* amorphous InGaZnO4 with a low mass density of 4.75 g cm⁻³, O atom (of a hydroxyl; neighbours Zn at 2.02 Å (which has 4 O), Zn at 2.12 Å (4 O), In at 2.15 Å (5 O); H at 0.978 Å; 0.98 Å from the defect) at interstitial H (charge +1; as a hydroxyl; nearest metals Zn at 2.3 Å, Zn at 2.4 Å, In at 2.6 Å, Zn at 2.7 Å and Ga at 2.9 Å): LAK ΔSCF on r²SCAN geometries (remark: a learned potential made the glass; without the cell's charged background, about 0.2 eV higher per unit of positive charge) E_B(O 1s) − ⟨E_B(O 1s, defect-free film)⟩ 1.87 eV